DFT results

formula  symmetry  system  theory  remark  result
MgZr3Pt2PdAl2  Amm2  -  DFT-HSE06  -  electronic DOS in a window of about ±0.2 eV centered on the Fermi energy 0.390 states/eV per atom
RuPtNi2Al4 (110)  P4mm  film thickness 4.2 Å  DFT-HSE06  doubtful  electronic DOS in a window of about ±0.2 eV centered on the Fermi energy 0.382 states/eV per atom
Cu3Au-type TiIr3 (311)  -  film thickness 4.6 Å  DFT-r2SCAN  -  electronic DOS in a window of about ±0.2 eV centered on the Fermi energy 1.011 states/eV per atom
Fe4Pt4Ni (100)  I4/mmm  film thickness 8.1 Å  DFT-r2SCAN  -  electronic DOS in a window of about ±0.2 eV centered on the Fermi energy 0.745 states/eV per atom; electron spin polarization in an energy window around EF -58.25 %; maximum site-projected spin moment 3.251 μ_B
Pd4Au3In2 (100)  C2/m  film thickness 8.3 Å  MVS  -  electronic DOS in a window of about ±0.2 eV centered on the Fermi energy 0.420 states/eV per atom
MgHfSn2  R-3m  (11-20) surface, 8.3 Å film  DFT-PBEsol  -  electronic DOS in a window of about ±0.2 eV centered on the Fermi energy 0.526 states/eV per atom
FePt2Au  P4/mmm  (110) surface, 3.9 Å film  DFT-r2SCAN  -  electronic DOS in a window of about ±0.2 eV centered on the Fermi energy 0.628 states/eV per atom; electron spin polarization in an energy window around EF -41.10 %; maximum site-projected spin moment 3.544 μ_B
V5Ni (010)  Cmmm  film thickness 12.0 Å  DFT-r2SCAN  -  electronic DOS in a window of about ±0.2 eV centered on the Fermi energy 1.435 states/eV per atom
CaZnSn  -  (001) film, ~8 Å thick, indexed on the ordered crystal's axes, outermost Ca replaced by La  DFT-r2SCAN  -  electronic DOS in a window of about ±0.2 eV centered on the Fermi energy 0.244 states/eV per atom
TiMo3 (110)  Fm-3m  film thickness 4.4 Å  SCAN+rVV10  doubtful  electronic DOS in a window of about ±0.2 eV centered on the Fermi energy 1.035 states/eV per atom
La4ZnAl2 (10-11)  R-3m  film thickness 8.9 Å  mBEEF  -  electronic DOS in a window of about ±0.2 eV centered on the Fermi energy 0.848 states/eV per atom
ZrRh5Al4  P4/mmm  -  vdW-DF3-opt1  -  electronic DOS in a window of about ±0.2 eV centered on the Fermi energy 0.356 states/eV per atom
ordered Mg0.25Zn0.75Rh (11-20)  R-3m  film thickness 4.2 Å  DFT-HSE06  doubtful  electronic DOS in a window of about ±0.2 eV centered on the Fermi energy 0.457 states/eV per atom
TaNiSi  P-62m  (10-10) surface, 15.9 Å film  DFT-r2SCAN  -  electronic DOS in a window of about ±0.2 eV centered on the Fermi energy 0.680 states/eV per atom
Y5RuCu4  P4/mmm  -  SOGGA  -  electronic DOS in a window of about ±0.2 eV centered on the Fermi energy 0.645 states/eV per atom
Ta2RuCoSi2  R-3m  -  DFT-HSE06  -  electronic DOS in a window of about ±0.2 eV centered on the Fermi energy 0.716 states/eV per atom